Computed values

We ran LDA on YGaH₆ (R3̄m) and found that its mean density of states in a window of roughly ±0.2 eV centred on EF is 0.128 states/eV per atom.
When Hf₃MoRu₂ (P4/mmm) is calculated with HSE06 (remark: doubtful), the mean density of states in a window of roughly ±0.2 eV centred on EF is 0.546 states/eV per atom.
We ran LDA on HgWN₂ (P6₃/mmc) and found that its mean density of states in a window of roughly ±0.2 eV centred on EF is 0.351 states/eV per atom.
We ran r2SCAN on La₂B₃C (Imm2) and found that its mean density of states in a window of roughly ±0.2 eV centred on EF is 0.330 states/eV per atom.